Computed values

interface model of monoclinic HfO2(001) on a-SiO2, O atom (bonded to 2 Si at 1.70 to 1.71 Å and 1 Hf at 2.43 Å; 1.6 Å from the defect's centre; 0.5 Å into the amorphous SiO2 from the interface) at an O vacancy (charge +2; 0.6 Å into the amorphous SiO2 from the interface) in a stack; r2SCAN ΔSCF on HSE06 geometries (remark: atoms' shifts narrowly missed their lab check; one small model of the interface; atoms move off their sites); O 1s core-level shift relative to the same atom in the defect-free structure 2.72 eV
low quartz (SiO2), Hf dopant on a Si site neighboring the Cu interstitial (Hf_{Si}–Cu_{i}), charge +1, atom: O with 1 Si at 1.63 Å, 1 Hf at 1.97 Å and 1 Cu at 2.05 Å, 2.0 Å from the defect; r2SCAN ΔSCF (remark: such values missed their lab check); O 1s binding energy shift with respect to the pristine bulk 0.62 eV; initial-state contribution to the O 1s core-level shift relative to the perfect crystal 1.40 eV; screening contribution to the O 1s binding-energy shift with respect to the pristine crystal -0.78 eV
Al2O3-on-silicon system with (001) substrate orientation, O atom (bonded to 1 Si at 1.67 Å and 1 Al at 1.85 Å with an angle of 134°; 3.7 Å from the defect's centre; 0.2 Å into the amorphous Al2O3 from the interface) at interstitial H (charge -1; 0.9 Å into the Si from the interface) in a stack; r2SCAN ΔSCF on HSE06 geometries (remark: atoms' shifts narrowly missed their lab check; one small model of the interface); O 1s core-level shift with respect to the mean binding energy in the interior of a-Al2O3 without the defect -0.85 eV
hydroxylated hexagonal La2O3(0001), with 10.0 OH per nm², surface O atom (bonded to 5 La; 3.3 Å below the adsorbate-free surface's top heavy atom) beside the adsorbed product of the step O-H* + AlCl3 → O-AlCl2* + HCl, coverage 0.83 per nm²; PBEsol ΔSCF on r2SCAN+rVV10 geometries (remark: its lab check passed, but had no case like this; one of several forms of this termination; the surface is metastable, as it has a lower form; the substrate's O line converged slowly; the product may have lower forms; a little less sure, as it converged slowly); ΔEB(O 1s) relative to the substrate line -0.47 eV
amorphous Al2O3 on amorphous InGa3Zn2O8, O atom (bonded to 3 Al at 1.78 to 1.95 Å and 1 Zn at 2.01 Å; 1.1 Å into the amorphous Al2O3 from the interface) in a stack; HSE06 ΔSCF (remark: atoms' shifts narrowly missed their lab check; one small model of the interface); ΔBE(O 1s) vs. the amorphous Al2O3 interior mean 0.48 eV
single-layer MoS2 with an amorphous Al2O3 overlayer, O atom (bonded to 1 S at 1.51 Å and 1 Al at 1.94 Å with an angle of 146°; 0.0 Å from the defect's centre; 0.1 Å into the amorphous Al2O3 from the interface) at an O dangling bond (backed by two Al) (charge +1; 0.1 Å into the amorphous Al2O3 from the interface) in a stack; PBEsol ΔSCF on HSE06+D3(BJ) geometries (remark: atoms' shifts narrowly missed their lab check; one small model of the interface; includes a wider rearrangement of the stack; atoms move off their sites; the defect has rebonded away from its first site); O 1s core-level shift relative to the same atom in the defect-free structure 0.42 eV; O 1s binding-energy shift excluding final-state screening, vs. the same atom with no defect 1.76 eV; final-state component of the O 1s CLS vs. the same atom in the defect-free cell -1.34 eV
amorphous Ga-Zn mixed oxide with a molar Ga-to-Zn ratio of 5:1, O atom (of a hydroxyl; neighbours Ga at 1.88 Å (which has 5 O), Ga at 2.09 Å (5 O); H at 0.990 Å; 0.99 Å from the defect) at interstitial H (charge -1; as a hydroxyl; nearest metals Zn at 2.3 Å, Ga at 2.3 Å, Ga at 2.4 Å, Ga at 2.7 Å and Ga at 3.0 Å); HSE06 ΔSCF on r2SCAN geometries (remark: a learned potential made the glass; metals trap two of the electrons; includes a lasting rearrangement of the glass; without the cell's charged background, about 0.2 eV higher per unit of positive charge); O 1s chemical shift in binding energy, referenced to the average of all O sites in the defect-free film 1.07 eV
amorphous HfO2 film with Ti3AlC(001) top and bottom electrodes, O atom (bonded to 1 Ti at 1.95 Å and 3 Hf at 2.03 to 2.70 Å; 2.8 Å from the defect's centre; 1.9 Å into the amorphous HfO2 from the electrode's outer plane) at interstitial N (0.3 Å outside the electrode's outer plane) in a stack; PBEsol ΔSCF on r2SCAN geometries (remark: atoms' shifts narrowly missed their lab check; one small model of the interface; the stack's own moments are left out); O 1s core-level shift relative to the same atom in the defect-free structure -0.23 eV; O 1s binding-energy shift excluding final-state screening, vs. the same atom with no defect -0.27 eV; final-state component of the O 1s CLS vs. the same atom in the defect-free cell 0.04 eV
bare monoclinic ZrO2(001), O atom (in C2H5O; bonded to C, and to Zr of the surface; accepting an H bond from O) of reacted EtOH (split into C2H5O (on Zr) and H (on O)), coverage 0.93 per nm²; PBEsol ΔSCF on r2SCAN+rVV10 geometries (remark: not checked against measurements; the surface is metastable, as it has a lower form; other products may be lower); ΔEB(O 1s) relative to O bonded to H and C in gas-phase EtOH -2.12 eV
amorphous Ga-Zn oxide (Ga:Zn = 1:1), O atom (of a hydroxyl; neighbours Ga at 1.85 Å (which has 4 O), Zn at 1.97 Å (4 O); H at 0.984 Å; 0.98 Å from the defect) at interstitial H (charge +1; as a hydroxyl; nearest metals Ga at 2.4 Å, Zn at 2.5 Å, Ga at 2.6 Å, Zn at 3.1 Å and Zn at 3.1 Å); r2SCAN ΔSCF (remark: a learned potential made the glass; includes a lasting rearrangement of the glass; without the cell's charged background, about 0.2 eV higher per unit of positive charge); O 1s chemical shift in binding energy, referenced to the average of all O sites in the defect-free film 1.21 eV
amorphous indium gallium zinc oxide with an atomic ratio of In:Ga:Zn = 3:2:1, O atom (neighbours Zn at 1.92 Å (which has 5 O), In at 2.14 Å (5 O), In at 2.28 Å (6 O), In at 2.44 Å (5 O)), defect-free, quenched sample 4; LAK ΔSCF on r2SCAN geometries (remark: not checked against measurements; a learned potential made the glass); O 1s chemical shift in binding energy, referenced to the average of all O sites in the defect-free film -0.37 eV
nitrided SiO2 film on the Si(001) substrate, O atom (bonded to 2 Si at 1.61 to 1.63 Å with an angle of 142°; 2.1 Å from the defect's centre; 5.5 Å into the amorphous SiO2 from the other interface) at a Si dangling bond (backed by three O) with added Cl (charge 0; 5.7 Å into the amorphous SiO2 from the interface) in a stack; HSE06 ΔSCF (remark: atoms' shifts narrowly missed their lab check; one small model of the interface); O 1s core-level shift with respect to the mean binding energy in the interior of a-SiO2 without the defect 0.39 eV
amorphous In-Ga oxide (In:Ga = 1:2), O atom (of a hydroxyl; neighbours Ga at 2.00 Å (which has 5 O), In at 2.19 Å (5 O), In at 2.40 Å (6 O); H at 0.986 Å; 0.99 Å from the defect) at interstitial H (charge +1; as a hydroxyl; nearest metals Ga at 2.5 Å, In at 2.6 Å, Ga at 2.6 Å, In at 2.7 Å and In at 2.9 Å); HSE06 ΔSCF on r2SCAN geometries (remark: a learned potential made the glass; without the cell's charged background, about 0.2 eV higher per unit of positive charge); O 1s chemical shift in binding energy, referenced to the average of all O sites in the defect-free film 1.71 eV
bilayer of a-SiO2 on top of a-InGaZnO4, O atom (bonded to 1 H at 0.96 Å and 2 In at 2.10 to 2.19 Å; bonded to the added H; 4.0 Å into the amorphous InGaZnO4 from the interface) at an O vacancy with added 2 H (charge +4; 6.0 Å into the amorphous InGaZnO4 from the interface) in a stack; r2SCAN ΔSCF on HSE06 geometries (remark: atoms' shifts narrowly missed their lab check; one small model of the interface; includes a wider rearrangement of the stack; an unsure alignment; the passivant doesn't stay bonded at the defect); O 1s core-level shift with respect to the mean binding energy in the interior of a-InGaZnO4 without the defect 2.03 eV
corundum (Al2O3), Ga dopant on an Al site neighboring a Si dopant on an Al site (Ga_{Al}–Si_{Al}), charge -1, atom: O with 1 Si at 1.79 Å and 2 Al at 1.82 to 1.86 Å, 1.8 Å from the defect; HSE06 ΔSCF on r2SCAN geometries (remark: such values missed their lab check); O 1s binding energy shift with respect to the pristine bulk -0.66 eV
HfO2-on-silicon system with (001) substrate orientation, O atom (bonded to 3 Hf at 2.03 to 2.28 Å; 2.4 Å from the defect's centre; 2.8 Å into the amorphous HfO2 from the interface) at an O vacancy (charge 0; 2.7 Å into the amorphous HfO2 from the interface) in a stack; r2SCAN ΔSCF on HSE06 geometries (remark: atoms' shifts narrowly missed their lab check; one small model of the interface); O 1s core-level shift with respect to the mean binding energy in the interior of a-HfO2 without the defect -0.50 eV
bilayer of a-Al2O3 on top of a-InGaZnO4, O atom (bonded to 1 H at 0.98 Å, 1 Zn at 1.96 Å and 1 Ga at 1.99 Å; bonded to the added H; 1.7 Å into the amorphous InGaZnO4 from the interface) at Cu on Ga's site with added H (charge 0; spin moment 1 μB; 1.5 Å into the amorphous InGaZnO4 from the interface) in a stack; PBEsol ΔSCF on HSE06 geometries (remark: atoms' shifts narrowly missed their lab check; one small model of the interface; the mean of any spin-split line; includes a wider rearrangement of the stack); O 1s core-level shift with respect to the mean binding energy in the interior of a-InGaZnO4 without the defect 1.40 eV
clean (100) surface of MgO, O atom (bonded to C; O-C 1.14 Å; one of 2 alike) of intact adsorbed Mo(CO)6, coverage 0.71 per nm²; HSE06 ΔSCF on r2SCAN+rVV10 geometries (remark: not checked against measurements; a bond of the surface opens); shift in O 1s binding energy from O bonded to C in gaseous hexacarbonylmolybdenum -1.79 eV
c-In2O3, Zn dopant on an In site neighboring a Zr dopant on an In site (Zn_{In}–Zr_{In}), charge 0, on the In site with 6 O at 2.18 Å and the In site with 6 O at 2.13 to 2.23 Å, atom: O with 2 In at 2.13 to 2.19 Å, 1 Zr at 2.14 Å and 1 Zn at 2.24 Å, 2.1 Å from the defect; r2SCAN ΔSCF (remark: such values missed their lab check); O 1s binding energy shift with respect to the pristine bulk -0.14 eV; initial-state contribution to the O 1s core-level shift relative to the perfect crystal -0.21 eV; screening contribution to the O 1s binding-energy shift with respect to the pristine crystal 0.07 eV
amorphous In-Ga oxide (In:Ga = 1:1), O atom (neighbours Ga at 1.86 Å (which has 4 O), Ga at 1.95 Å (6 O), In at 2.09 Å (6 O); 2.39 Å from the defect) at interstitial H (charge -1; as H on metal; nearest metals Ga at 1.5 Å, In at 2.0 Å, In at 2.8 Å, Ga at 3.1 Å and In at 3.5 Å); HSE06 ΔSCF on r2SCAN geometries (remark: not checked against measurements; a learned potential made the glass; usually not the lowest form at this charge; without the cell's charged background, about 0.2 eV higher per unit of positive charge); O 1s chemical shift in binding energy, referenced to the average of all O sites in the defect-free film -0.68 eV
(010) β-Ga2O3 hydroxylated to 5.8 bridging and 5.8 terminal OH/nm², O atom (in C2H6GaO3; bonded to O and Ga, and to Ga of the surface) of the adsorbed product of the step O-GaMe2* + O3 → O-GaMe(OOOMe)* (earlier: GaMe3 binds at O-H and loses Me as CH4), coverage 0.73 per nm²; r2SCAN ΔSCF on r2SCAN+rVV10 geometries (remark: not checked against measurements; the product may have lower forms); O 1s BE shift (reference: O attached to O in O3 vapor) -4.33 eV; O 1s core-level shift in the initial-state approximation (referenced to O bonded to O in gas-phase O3) -1.66 eV; screening contribution to the O 1s binding energy shift vs. O bonded to O in gaseous O3 -2.67 eV
amorphous indium gallium zinc oxide with an atomic ratio of In:Ga:Zn = 2:3:1, O atom (of a hydroxyl; neighbours Ga at 2.18 Å (which has 5 O), In at 2.21 Å (6 O), In at 2.45 Å (4 O); H at 0.971 Å; 0.97 Å from the defect) at interstitial H (charge -1; as a hydroxyl; nearest metals Ga at 2.5 Å, In at 2.7 Å, Ga at 2.9 Å, In at 2.9 Å and Ga at 3.1 Å); LAK ΔSCF on r2SCAN geometries (remark: a learned potential made the glass; metals trap two of the electrons, and in HSE06 such forms are almost never as stable as charge +1; without the cell's charged background, about 0.2 eV higher per unit of positive charge); O 1s chemical shift in binding energy, referenced to the average of all O sites in the defect-free film 0.86 eV
amorphous Ga-Zn mixed oxide with a molar Ga-to-Zn ratio of 1:2, O atom (neighbours Zn at 1.85 Å (which has 3 O), Ga at 1.87 Å (4 O), Ga at 1.91 Å (4 O); 1.99 Å from the defect) at an O vacancy (charge +2; the missing O was bonded to 1 Ga and 2 Zn; nearest metals Zn at 1.8 Å, Ga at 1.9 Å, Zn at 2.2 Å, Ga at 3.1 Å and Zn at 3.4 Å); LAK ΔSCF on r2SCAN geometries (remark: not checked against measurements; a learned potential made the glass; includes a lasting rearrangement of the glass; without the cell's charged background, about 0.2 eV higher per unit of positive charge); O 1s chemical shift in binding energy, referenced to the average of all O sites in the defect-free film 0.63 eV
amorphous HfO2 with 6.7 F per nm², O atom (bonded to C, and to 2 Hf of the surface) of intact adsorbed HCOOH, coverage 0.84 per nm²; r2SCAN ΔSCF on r2SCAN+rVV10 geometries (remark: not checked against measurements; one small patch, and a learned potential made the glass; the surface is metastable, as it has a lower form; at best metastable, as a reacted form is lower; a bond of the surface opens); O 1s binding energy minus that of O bonded to C in gaseous HCOOH 0.20 eV; initial-state term of ΔEB(O 1s) relative to O attached to C in HCOOH gas 2.07 eV; core-hole screening part of the O 1s CLS relative to O bonded to C in an isolated HCOOH molecule -1.87 eV
amorphous Ga-Zn mixed oxide with a molar Ga-to-Zn ratio of 1:5, O atom (neighbours Zn at 1.94 Å (which has 4 O), Zn at 2.02 Å (4 O), Zn at 2.07 Å (4 O), Zn at 2.10 Å (4 O), Zn at 2.28 Å (5 O); 2.67 Å from the defect) at interstitial H (charge -1; as H on metal; nearest metals Zn at 1.7 Å, Zn at 1.8 Å, Zn at 2.8 Å, Zn at 3.3 Å and Zn at 3.4 Å); LAK ΔSCF on r2SCAN geometries (remark: not checked against measurements; a learned potential made the glass; usually not the lowest form at this charge; without the cell's charged background, about 0.2 eV higher per unit of positive charge); O 1s chemical shift in binding energy, referenced to the average of all O sites in the defect-free film -0.74 eV
amorphous indium gallium zinc oxide with an atomic ratio of In:Ga:Zn = 1:2:1, O atom (neighbours Ga at 1.81 Å (which has 4 O), Zn at 1.83 Å (3 O), Zn at 1.96 Å (4 O); 2.87 Å from the defect) at an O vacancy (charge +2; the missing O was bonded to 1 In, 1 Ga and 1 Zn; nearest metals Zn at 2.4 Å, Ga at 2.8 Å, In at 2.9 Å, Ga at 3.1 Å and Ga at 3.2 Å); r2SCAN ΔSCF (remark: not checked against measurements; a learned potential made the glass; without the cell's charged background, about 0.2 eV higher per unit of positive charge); O 1s chemical shift in binding energy, referenced to the average of all O sites in the defect-free film 0.48 eV
amorphous In-Zn mixed oxide with a molar In-to-Zn ratio of 2:1, O atom (neighbours In at 2.08 Å (which has 5 O), In at 2.18 Å (5 O), In at 2.24 Å (6 O), In at 2.53 Å (6 O); 1.98 Å from the defect) at an O vacancy (charge +2; the missing O was bonded to 3 In; nearest metals In at 2.0 Å, In at 2.0 Å, In at 2.2 Å, In at 3.4 Å and In at 3.4 Å); LAK ΔSCF on r2SCAN geometries (remark: not checked against measurements; a learned potential made the glass; without the cell's charged background, about 0.2 eV higher per unit of positive charge); O 1s chemical shift in binding energy, referenced to the average of all O sites in the defect-free film 0.21 eV
GaN(1-100)–SiO2 interface structure, O atom (bonded to 1 Si at 1.58 Å and 1 Ga at 1.79 Å with an angle of 124°; 4.6 Å from the defect's centre; 0.6 Å into the amorphous SiO2 from the interface) at an O vacancy (charge 0; 1.4 Å into the amorphous SiO2 from the interface) in a stack; HSE06 ΔSCF (remark: atoms' shifts narrowly missed their lab check; one small model of the interface); O 1s core-level shift with respect to the mean binding energy in the interior of a-SiO2 without the defect -1.79 eV
amorphous indium gallium zinc oxide with an atomic ratio of In:Ga:Zn = 3:1:2, O atom (neighbours Ga at 1.89 Å (which has 4 O), In at 2.10 Å (5 O), In at 2.18 Å (6 O), In at 2.33 Å (5 O); 2.7 Å from the defect) at interstitial H (charge -1; as H on metal; nearest metals In at 1.9 Å, In at 2.0 Å, Zn at 2.3 Å, Zn at 2.8 Å and In at 3.2 Å); r2SCAN ΔSCF (remark: not checked against measurements; a learned potential made the glass; usually not the lowest form at this charge; without the cell's charged background, about 0.2 eV higher per unit of positive charge); O 1s chemical shift in binding energy, referenced to the average of all O sites in the defect-free film 0.21 eV
amorphous indium gallium zinc oxide with an atomic ratio of In:Ga:Zn = 2:1:1, O atom (neighbours Zn at 1.85 Å (which has 4 O), Zn at 1.97 Å (4 O), In at 2.19 Å (5 O), Zn at 2.28 Å (5 O); 2.81 Å from the defect) at an O vacancy with one H 2.2 Å away (charge -1; as H on metal; the missing O was bonded to 1 In and 2 Ga; the metals nearest to the vacant site are Ga at 1.0 Å, Ga at 1.8 Å, In at 2.7 Å, In at 3.0 Å and Zn at 3.4 Å); LAK ΔSCF on r2SCAN geometries (remark: not checked against measurements; a learned potential made the glass; metals trap two of the electrons, and in HSE06 such forms are almost never as stable as charge +1; without the cell's charged background, about 0.2 eV higher per unit of positive charge); O 1s chemical shift in binding energy, referenced to the average of all O sites in the defect-free film -0.27 eV
amorphous In-Zn mixed oxide with a molar In-to-Zn ratio of 1:1, hydroxyl's O at interstitial H (charge +1); LAK ΔSCF on r2SCAN geometries (remark: a learned potential made the glass; without the cell's charged background, about 0.2 eV higher per unit of positive charge; some sites aren't minima in HSE06; some sites include a lasting rearrangement of the glass); O 1s XPS binding-energy shift from the element's average in the defect-free film (mean over the 4 sites 3-fold coordinated by Zn) 1.50 eV
rutile GeO2, Al dopant on a Ge site neighboring a F dopant on an O site (Al_{Ge}–F_{O}), charge 0, atom: O with 2 Ge at 1.86 to 1.87 Å and 1 Al at 1.87 Å, 1.9 Å from the defect; r2SCAN ΔSCF (remark: such values missed their lab check); O 1s binding energy shift with respect to the pristine bulk -0.39 eV; initial-state contribution to the O 1s core-level shift relative to the perfect crystal -0.60 eV; screening contribution to the O 1s binding-energy shift with respect to the pristine crystal 0.21 eV